DFT results

r2SCAN gives MgZnPt₆ (space group Fm3̄m) (remark: doubtful) a Hill-averaged shear modulus G_H of 81.90 GPa, an E_VRH of 218.6 GPa, a Hill-averaged Poisson ratio of 0.335, a polycrystalline longitudinal sound velocity of 4.343 km s⁻¹, a polycrystalline transverse sound velocity of 2.164 km s⁻¹ and a Debye temperature Θ_D from the average sound velocity of 293.4 K.
HSE06 gives FrK₂Ag₂AuBi₂ (space group C2/m) a Hill-averaged shear modulus G_H of 9.48 GPa, an E_VRH of 23.89 GPa, a formation energy referenced to the R3̄m phases of FrK₂Au₃Bi₂ and FrK₂Ag₃Bi₂ of -5.351 meV/atom, a Hill-averaged Poisson ratio of 0.260, a polycrystalline longitudinal sound velocity of 2.094 km s⁻¹ and a polycrystalline transverse sound velocity of 1.192 km s⁻¹.
MACE-MPA-0 (machine-learned potential) predicts that MgNbOsGa (space group F4̄3m) has a Hill-averaged shear modulus G_H of 50.84 GPa, an E_VRH of 140.7 GPa, an elastic stiffness c11 of 228.2 GPa, an elastic stiffness c12 of 188.3 GPa, an elastic stiffness c44 of 93.21 GPa and a Hill-averaged Poisson ratio of 0.384.
PBEsol gives Ba₂GaSn₆ (space group Fm3̄m) a Hill-averaged shear modulus G_H of 9.11 GPa, an E_VRH of 25.26 GPa, an elastic stiffness c11 of 65.31 GPa, an elastic stiffness c12 of 23.23 GPa, an elastic stiffness c44 of 4.79 GPa and a Hill-averaged Poisson ratio of 0.387.
PET-OMAD-S (machine-learned potential) gives Y3C (space group Immm) a Hill-averaged shear modulus G_H of 32.37 GPa, an E_VRH of 80.35 GPa, a Hill-averaged Poisson ratio of 0.241, a polycrystalline longitudinal sound velocity of 4.497 km s⁻¹, a polycrystalline transverse sound velocity of 2.626 km s⁻¹ and a Debye temperature Θ_D from the average sound velocity of 297.9 K.
r2SCAN predicts that Fr₃KBr₂Cl₂ (space group Cmmm) has a Hill-averaged shear modulus G_H of 5.88 GPa, an E_VRH of 15.37 GPa, a formation energy referenced to the Cmmm phases of Fr₃KBr₄ and Fr₃KCl₄ of 1.324 meV/atom, a Hill-averaged Poisson ratio of 0.308, a polycrystalline longitudinal sound velocity of 2.209 km s⁻¹ and a polycrystalline transverse sound velocity of 1.164 km s⁻¹.
MACE-MPA-0 (machine-learned potential) predicts that Ga₂AlNAs₂ (space group Cm) has a Hill-averaged shear modulus G_H of 32.19 GPa, an E_VRH of 83.31 GPa, a Hill-averaged Poisson ratio of 0.294, a polycrystalline longitudinal sound velocity of 4.780 km s⁻¹, a polycrystalline transverse sound velocity of 2.581 km s⁻¹ and a Debye temperature Θ_D from the average sound velocity of 321.9 K.
SevenNet-0 (machine-learned potential) predicts that La₃BiIn₄O₁₂ (space group Pm) has a Hill-averaged shear modulus G_H of 46.56 GPa, an E_VRH of 125.2 GPa, a maximum zone-centre vibrational frequency of the computational cell of 545.7 cm^-1, a formation energy referenced to the Pnma phases of LaInO₃ and BiInO₃ of 6.932 meV/atom, a Hill-averaged Poisson ratio of 0.344 and a polycrystalline longitudinal sound velocity of 5.166 km s⁻¹.
PET-OMAD-S (machine-learned potential) gives Sc₄Ti₄Si₃Ge (space group I4mm) a Hill-averaged shear modulus G_H of 55.36 GPa, an E_VRH of 138.8 GPa, a maximum zone-centre vibrational frequency of the computational cell of 327.5 cm^-1, a formation energy referenced to the P4/nmm phases of ScTiSi and ScTiGe of 0.612 meV/atom, a Hill-averaged Poisson ratio of 0.254 and a polycrystalline longitudinal sound velocity of 6.371 km s⁻¹.
HSE06 predicts that Sc₈C₄N (space group R3̄m) has a Hill-averaged shear modulus G_H of 70.05 GPa, an E_VRH of 174.4 GPa, an elastic stiffness c11 of 248.9 GPa, an elastic stiffness c12 of 71.21 GPa, an elastic stiffness c13 of 44.19 GPa and an elastic stiffness c33 of 213.5 GPa.
MACE-MPA-0 (machine-learned potential) predicts that Zr₃ZnIn₂ (space group P4/mmm) has a Hill-averaged shear modulus G_H of 44.66 GPa, an E_VRH of 115.9 GPa, an elastic stiffness c11 of 142.2 GPa, an elastic stiffness c12 of 62.23 GPa, an elastic stiffness c13 of 79.90 GPa and an elastic stiffness c33 of 133.2 GPa.
HSE06 gives CuZnGaS₃ (space group Cm) a Hill-averaged shear modulus G_H of 35.35 GPa, an E_VRH of 91.81 GPa, a Hill-averaged Poisson ratio of 0.299, a polycrystalline longitudinal sound velocity of 5.402 km s⁻¹, a polycrystalline transverse sound velocity of 2.894 km s⁻¹ and a Debye temperature Θ_D from the average sound velocity of 358.5 K.
SevenNet-l3i5 (machine-learned potential) gives HfCoSi (space group P4/nmm) a Hill-averaged shear modulus G_H of 61.02 GPa, an E_VRH of 165.5 GPa, an elastic stiffness c11 of 254.8 GPa, an elastic stiffness c12 of 156.2 GPa, an elastic stiffness c13 of 158.1 GPa and an elastic stiffness c33 of 270.8 GPa.
MACE-MPA-0 (machine-learned potential) gives ScIn₂AlN₄ (space group R3m) a Hill-averaged shear modulus G_H of 103.0 GPa, an E_VRH of 261.6 GPa, an elastic stiffness c11 of 346.7 GPa, an elastic stiffness c12 of 140.3 GPa, an elastic stiffness c13 of 89.90 GPa and an elastic stiffness c33 of 374.1 GPa.
PBEsol predicts that MgSiSbAs (space group I2₁2₁2₁) has a Hill-averaged shear modulus G_H of 22.42 GPa, an E_VRH of 58.87 GPa, a Hill-averaged Poisson ratio of 0.313, a polycrystalline longitudinal sound velocity of 4.582 km s⁻¹, a polycrystalline transverse sound velocity of 2.391 km s⁻¹ and a Debye temperature Θ_D from the average sound velocity of 267.6 K.
MACE-MPA-0 (machine-learned potential) predicts that Y4Ni3RuGa (space group Cm) has a Hill-averaged shear modulus G_H of 30.62 GPa, an E_VRH of 81.84 GPa, a maximum zone-centre vibrational frequency of the computational cell of 212.9 cm^-1, a formation energy referenced to the C2/m phases of Y₄Ni₄Ga and Y₄Ru₄Ga of -17.14 meV/atom, a Hill-averaged Poisson ratio of 0.336 and a polycrystalline longitudinal sound velocity of 4.380 km s⁻¹.